Simulation summary

Calculations on Ta on Hf's site in HfO2 (space group Pca21) (charge -2, spin 1/2, about C1 symmetry, nucleus: Hf with 7 O at 2.05 to 2.44 Å, 3.09 Å from the atom with the most spin) with DD-PBE0 on HSE06 geometries (remark: this charge is never the stable one; the electron may be partly the host's own) yield a N↑ − N↓ in the atom's Voronoi cell of 0.074 electrons.